Within DFT-PBEsol, the 4-formula-unit SrTiO3 perovskite supercell with 3 Ba substituted for Sr (lowest arrangement found, (110) film at 0% biaxial strain, space group Pm, pseudocubic axes a ≤ b) (remark: the same calculation in r2SCAN+rVV10 missed its lab check; for one orientation of the dopants; the cell is polar, so this may be a frozen ferroelectric's response; r2SCAN+rVV10 missed a lab check of how strain shifts anatase's soft mode; omits the quantum motion that keeps real SrTiO3 non-polar) is found to have a soft-mode wavenumber along a of 156 cm-1, an ω_soft (E ∥ b) of 156 cm-1, a soft-mode frequency along the c axis of 157 cm-1, a proportion of the ionic dielectric response along a arising from the soft phonon of 0.21, a relative weight of the soft mode in the phonon part of the permittivity (E ∥ b) of 0.21 and a Δε_soft/ε_ion along c of 0.29.

Within r2SCAN+rVV10, Mg_Ti–V_O at the 180° (100) DW in t-PbTiO3 (with a and b clamped to SrTiO3, charge 0, defect at (0.5, 0.5, 0.5) and (0.5, 0.5, 0) of the non-polar parent's cell, one defect per 65 Å² of wall) is found to have a shortest bond length of Mg at its most favorable position at the domain wall of 1.96 Å, a Bader charge of Mg at its most stable site at the domain wall of 1.75 e, a shortest bond distance around Mg in the more stable domain of 2.01 Å and a QB(Mg), lower-energy domain of 1.75 e.

Within ωB97M-V/C-PCM//B3LYP-D4 with no outer waters, the complexation equilibrium [Ba(H2O)9]²⁺ + C2O4²⁻ ⇌ [Ba(C2O4)(H2O)8] + H2O in water (ligand, in any protonation state: oxalate) (remark: the same calculation in ωB97M-V/SMD missed its lab check) is found to have a lg K for complex formation at 25 °C of 8.5.

Within r2SCAN+rVV10, a free-standing (100) slab of tetragonal (P42/nmc) ZrO2 with 8 cation layers (indexed on a 3.6 × 3.6 × 5.2 Å cell, with 3 NH3 taken up on each face per 37 Å² cell) (remark: not checked against measurements) is found to have a surface formation energy (mean of both faces, relative to the crystal and free NH3 at 0 K) of 0.4 J/m2, an E_form from bulk monoclinic P21/c and free molecular NH3 at 0 K of 173.9 meV per cation and an E(parent bulk) − E(monoclinic P21/c bulk) of 60.9 meV per cation.

Within PBEsol on r2SCAN geometries, interstitial Sn in Ti5Si3 (P63/mcm) (remark: not checked against measurements; it pushes an atom of Si off its site) is found to have a Sn defect formation energy (reference: elemental bulk Sn) of 0.85 eV.

The reaction Si-O + HBr → Si-Br + H-O of one molecule with one Si-O bond in methyl-terminated OSG (SiCOH) with Me/Si = 1.0 (Si22C22O33H66 cell) (mean over 3 typical bonds) was studied in rev-vdW-DF2 on r2SCAN+rVV10 geometries (remark: the same calculation in r2SCAN+rVV10 missed its lab check on reaction energies; the glass is a bond-switching model), where its reaction energy ΔE referenced to the isolated molecule and the bare glass, negative if favorable equals 0.48 eV.

An ordered monolayer of the thiol C6HF5S (R-SH → RS* + H*, R = pentafluorophenyl, H* on a surface anion) on bare α-Al2O3(0001) was studied in BEEF-vdW on rev-vdW-DF2 geometries (remark: not checked against measurements; a small difference, which magnifies errors), where its ΔE_rxn per additional molecule for a coverage change from 2.56 to 3.41 nm⁻² (exothermic if negative) equals -1.3 eV.

An In atom (bonded to 5 O; 3.55 Å from the defect) at an O vacancy holding two H (charge +2; as one H on metal and a hydroxyl; the missing O was bonded to 1 In, 2 Ga and 1 Zn; nearest metals Ga at 1.7 Å, Ga at 2.2 Å, In at 2.4 Å, Zn at 2.5 Å and Zn at 3.6 Å) in a-InGaZnO (In:Ga:Zn = 1:2:1) was studied in DFT-r2SCAN (remark: not checked against measurements; a learned potential made the glass; without the cell's charged background, about 0.2 eV higher per unit of positive charge; with the core hole its sign may differ), where its initial-state ΔBE(In 1s) vs. the In mean in the defect-free film equals -0.06 eV and its initial-state In 1s core-level binding energy shift relative to the same atom in the defect-free structure equals -0.10 eV.

Within r2SCAN+rVV10 on r2SCAN geometries, one impact of a neutral 25 eV Ar atom on fluorinated m-HfO2(-111) slab with F coverage of 18.3 nm⁻² (incident along the normal, aimed at a point 0.1 Å from the highest Hf atom, on a line that passes 0.54 Å from F 1.8 Å above the top and 0.10 Å from Hf at the top, slab at 0 K) (remark: not checked against measurements; one trajectory, not a mean) is found to have a residual energy change ΔE (relaxed slab and departed species at rest minus unperturbed slab and free projectile) of 1.26 eV.

A C atom (in C2H5O; bonded to 2 H, O and C) of reacted Si(OEt)4 (split into C6H15O3Si (on Si) and C2H5O (on Si)) on bare Si(100), with buckled dimers (p(2×2)) (coverage 0.85 per nm²) was studied in PBEsol ΔSCF on r2SCAN+rVV10 geometries (remark: not checked against measurements; other products may be lower), where its core-level C 1s binding-energy shift (relative to C bonded to 2 H, O and C in gaseous Si(OEt)4) equals -0.51 eV.

A primary knock-on oxygen atom in magnesium oxide (Fm-3m, no. 225) (bonded to 6 Mg, 184-atom cell at 0 K, kicked along [0.59 -0.85 -1], 46° from pointing at a bonded neighbour, on a line that passes 0.8 Å from the Mg atom 3.5 Å ahead) was studied in r2SCAN molecular dynamics (remark: not checked against measurements), where its stored energy E_stored of the relaxed displacement damage from a primary knock-on atom of 35.7 eV equals 10.05 eV.

gaseous BMeI (name: iodo(methyl)boron) was studied in B2GP-PLYP-D3(BJ)//ωB97X-D3(BJ), where its adiabatic IP equals 6.45 eV.